First-principles data

PET-MAD-S 1.6 (machine-learned potential) gives Cs2Cd2Br3Cl3 in #166 (1/1 superlattice) a formation energy of -1.69 eV/atom.
PET-MAD-S 1.6 (machine-learned potential) predicts that In2GaAlSb4 in #115 has a formation energy of -0.23 eV/atom.
DFT-PBE gives HgGeO3 in #167 a formation energy of -0.86 eV/atom.
PET-OMAD-S (machine-learned potential) predicts that ScInN2 in #156 (4/4 superlattice) has a formation energy of -0.92 eV/atom.
DFT-PBEsol gives GeSi2 in I41/amd a formation energy of 0.01 eV/atom.
DFT-r2SCAN predicts that NbO2F in P4/mmm (remark: doubtful: it includes the strain energy of another functional's geometry) has a formation energy of -2.97 eV/atom.
SevenNet-l3i5 (machine-learned potential) predicts that Co2Ni2Si3Ge in P1 (2 + 2 superlattice) (remark: doubtful: it relaxed to a cell whose proportions differ from the given one's by over 8%) has a formation energy of -0.47 eV/atom.
MACE-MPA-0 (machine-learned potential) predicts that Al2B2N2AsP in P3m1 (1 + 1 superlattice) has a formation energy of -0.64 eV/atom.
DFT (LDA) gives CdZnTe2 in #156 a formation energy of -0.37 eV/atom.
DFT-PBE predicts that HgHfO3 in R-3c has a formation energy of -2.20 eV/atom.
DFT-PBEsol gives Fe2TeSeS2 in #6 (2/2 superlattice) a formation energy of -0.45 eV/atom.
PBE+D3(BJ) predicts that SbSI in #62 has a formation energy of -0.54 eV/atom. Experimentally, SbSI (phase not stated) has a formation enthalpy of -25.4 kcal/mol, or -0.367 eV/atom (vapour pressure measurement).
DFT-PBE gives In2AlGaO6 in #146 (2/2 superlattice) a formation energy of -1.94 eV/atom.
SCAN predicts that Mg2Zn2S2SeTe in #6 (1/1 superlattice) (remark: doubtful: it includes the strain energy of another functional's geometry) has a formation energy of -1.07 eV/atom.
DFT-r2SCAN gives LaCeCu2Sn2 in #164 (1/1 superlattice) (remark: doubtful: it includes the strain energy of another functional's geometry) a formation energy of -0.59 eV/atom.
PET-OMAD-S (machine-learned potential) predicts that PdSnTe2 in #11 has a formation energy of -0.24 eV/atom.